Calculated properties

Within r2SCAN+D3(BJ)-ATM, a neutral Zn vacancy (site 3 of 3) in Mg2CdZn3O6 (Pm) (24-atom cell, from the pure elements) is found to have an E_f of 6.5 eV.

Within rVV10, a nanosheet of MoTaS₂Se₂ (Pmc2₁) (1 layer thick) is found to have a formation enthalpy of -0.8 eV per atom.

Within PBEsol+D3(BJ), a sheet of As2SSe2 (R-3m) (3 layers) is found to have an EA of 4.6 eV.

Within N12, a substitutional Ir impurity at the Co site (Ir_Co) (next to 8 Si) in Co₃MoSi₅ (I-4m2) (substitution level 1/12) is found to have a substitutional energy of 0.2 eV.

Within HISS, a substitutional Li impurity at the Mg site (Li_Mg) in InZnScMg (F-43m) (substitution level 1/8) is found to have a DOS within ~0.4 eV of EF of 0.268 states/eV per atom.

Within HSE06+D3(BJ), a nanosheet of ordered Hf₀.₂₅Zr₀.₇₅S₂ (P2/m) (2-layer stack) is found to have an EA of 5.1 eV.

Sr₂SbBr (R-3m) was studied in HSE12, where its calculated min. direct gap equals 1.856 eV and its harmonic mean of the directional hole effective masses equals 0.517 mₑ.

ordered Sn₀.₅Ge₀.₅SSe₀.₅Te₀.₅ (P1) was studied in r2SCAN+D3(BJ), where its formation enthalpy equals -0.2 eV per atom.

Within DFT-HSE06, Zn substituting for Ga in InGaS3 (P61) (1 in 6) (remark: doubtful: it includes the strain energy of another functional's geometry) is found to have a substitutional energy of 2.0 eV.

Within DFT-PBEsol, a substitutional Fe impurity at the Nb site (Fe_Nb) in strontium aluminum niobate (Sr₂AlNbO₆) (Fm-3m) (substitution level 1/4) is found to have a total spin magnetic moment of the cell of 3 Bohr magnetons and a highest spin moment of any atom of 2.204 Bohr magnetons.

Within HSE06@PBE, a neutral native Cd interstitial (Cdᵢ) in ordered Cd₀.₇₅Hg₀.₂₅Se (Pm) (in-plane biaxial strain of -1.2%, (100) orientation (parent hexagonal {0001}), 32-atom simulation cell) (remark: doubtful: a label or description may not fit the structure that was computed) is found to have a calculated largest eigenvalue gap in the neighborhood of the Fermi level of 1.169 eV and a calculated electronic gap between occupied and empty levels of 1.169 eV.

Si substituting for Al in Cu2Sb-type MnAlGe (P4/nmm) (1 in 8) was studied in mBEEF (remark: doubtful: it includes the strain energy of another functional's geometry), where its substitutional energy equals 1.0 eV.

Ti₆NO (R-3) was studied in r2SCAN+rVV10, where its DOS within ~0.4 eV of EF equals 0.639 states/eV per atom.

Within TASK, the (11-20) surface of LuNaSe₂ (R-3m) (t_film = 10.0 Å) is found to have an ionization potential of 4.8 eV.

Within optB88-vdW, ordered ReS₀.₅Se₀.₅Te (P-1) is found to have a harmonic mean of the directional hole effective masses of 0.551 mₑ.

A neutral N-site vacancy (V_N) (2-fold site) in HPN₂ (P2₁2₁2₁) (32 atoms per supercell) was studied in mBEEF, where its total spin magnetic moment of the cell equals 1 Bohr magnetons and its highest spin moment of any atom equals 0.225 Bohr magnetons.